pristine β-Si₃N₄(101̄0), N atom (bonded to 3 H, and to Si of the surface) of intact adsorbed NH3, coverage 0.76 per nm² by r²SCAN on r²SCAN+rVV10 geometries -> Bader effective charge of nitrogen in the ground state -1.45 e, net Bader charge of the core-ionized nitrogen atom, core-hole charge included -1.44 e, screening electrons gained by the adsorbate with the core hole (Bader count, which overstates charge transfer) 0.16
wurtzite aluminum nitride (space group P6₃mc), Hf_Al-Nᵢ pair, charge 0 by r²SCAN -> average partial charge from Bader analysis of 2 nitrogen atoms 3.8 Å away from the defect center -2.38 e, atoms-in-molecules (AIM) charge of one aluminum atom 3.8 Å from the defect's center 2.40 e, atoms-in-molecules (AIM) charge of one nitrogen atom 3.9 Å from the defect's center -2.40 e, atoms-in-molecules (AIM) charge of one aluminum atom 5.8 Å from the defect's center 2.40 e